Calculations on substitutional Cl on the Se site in ordered MoS1.5Se0.5 [P-6m2] (1-in-6 replacement) with rev-vdW-DF2 (remark: doubtful) yield a lattice constant c of 24.97 Å.
Calculations on a neutral Te vacancy in TeSe2 [P43212] (24-atom cell) with PBE yield a mean outward shift of the defect site's first shell of neighbours of -0.127 Å and a largest shift of a host atom of 0.880 Å.